| Formula | Symmetry | Case | Functional | Remark | V/N [Å^3/atom] |
|---|---|---|---|---|---|
| orthorhombic Mo3 Re1 S8 | Imm2 | -1.5% biaxial strain in the (010) plane | GFN1-xTB (tight binding) | doubtful: it relaxed to a cell whose proportions differ from the given one's by over 8% | 17 |